Computed values

At the DFT-HSE06 level, Sr2AsBr (R-3m, no. 166) (+3.6% equibiaxial strain in (0001)) shows a calculated energy gap of 2.1 eV. According to DFT-PBEsol, LiMgBi (R-3m, no. 166) has a mh* (harmonic average over directions) of 0.132 mₑ, a modulus of rigidity (Hill average) of 20.51 GPa, a Hill-averaged Young's modulus of 50.44 GPa, a Poisson's ratio νH in the Hill approximation of 0.229 and a longitudinal sound velocity vl (polycrystalline) of 3.359 km/s. According to DFT-HSE06, Cu2CdSnS2Se2 (Fmm2) (on the lattice of Cu2CdGeS2Se2) has a calculated minimum direct band gap of 0.999 eV. At the DFT-PBEsol level, TiFeNiAl (F-43m, no. 216) (+3% equibiaxial strain in (001)) shows a lowest zone-center optical phonon frequency (negative if imaginary) of 199.2 cm-1. According to optB86b-vdW, ordered TiSi0.5Ge1.5 (P3m1, no. 156) has a formation energy of 0.4 eV atom⁻¹. At the DFT-r2SCAN level, La2Cu2Sn (Immm, no. 71) shows a mass density of 7.315 g/cm3, a nearest-neighbor distance averaged over all atoms of 2.813 angstrom, a lattice parameter a of 4.347 angstrom, a length of lattice vector b of 6.001 angstrom, a unit-cell edge length c of 9.114 angstrom and a mean distance d_avg of the 10 nearest atoms from the Cu site of 3.046 angstrom. At the r2SCAN+D3(BJ) level, HfGe3S2Se6 (Pm, no. 6) shows a formation energy of -0.5 eV atom⁻¹. At the DFT (LDA) level, Ga4PN2Sb (Pm, no. 6) (remark: doubtful: it relaxed to a cell whose proportions differ from the given one's by over 8%) shows a volume per atom of 16 Å³/atom. At the DFT-r2SCAN level, ordered Ga0.2In0.8P0.4As0.6 (I-4m2, no. 119) shows an electron band mass of 0.04 mₑ. According to vdW-DF2, Ba2LuAsO6 (Fm-3m, no. 225) has a volume per atom of 15 Å³/atom. According to rev-vdW-DF2, CrCu2ScN (P4/mmm, no. 123) has a volume per atom of 13 Å³/atom. According to Stillinger-Weber (force field), ordered Cd0.5Zn0.5Se0.5Te0.5 (I212121, no. 24) (at p = 8 GPa) (remark: without LO-TO splitting) has a highest-frequency Γ mode without LO–TO splitting of 330 cm-1. At the DFT-HSE06 level, La3P2Se (Immm, no. 71) (at the lattice parameters of La3P2S) shows a DOS within ~0.2 eV of EF of 0.235 states/eV per atom. At the DFT-r2SCAN level, ordered Sc3Al0.5Ga0.5Si2 (C2/m, no. 12) (-0.8% equibiaxial strain in (001)) shows a lowest zone-center optical phonon frequency (negative if imaginary) of 100.7 cm-1. At the DFT-PBEsol level, ordered W0.5Mo0.5Ni (Pm, no. 6) shows a longitudinal sound velocity vl (polycrystalline) of 5.470 km/s, a speed of sound (shear waves, polycrystal) of 2.531 km/s and a Debye temperature derived from elastic moduli of 362.6 K. At the ωB97X level, Sc2MgO4 (R3m, no. 160) shows a calculated energy gap of 9.8 eV.